First-principles data

Ca15Ge8SiO32 in P1, no. 1, element: Ge / r²SCAN, with a core hole / average Ge 3d5/2 binding energy (core-hole method): 29.50 eV / ΔEB of Ge 3d5/2 (max − min over sites): 0.93 eV